Calculations on the aqueous-phase reaction of the F⁻ ion with the hydrogen-terminated Si10 cage that cleaves the SiF2-Si bond at an edge site representing the (100) surface (with 3 extra explicit water molecules and 1 M etchant, via an associative route) with PBE0-D3(BJ)/SMD//B3LYP-D4 (remark: this method missed its lab check; the change with temperature is unreliable) yield a per-bond log10 TST rate (rate in s⁻¹) for 1 M etchant at T = 80 °C of 3.5.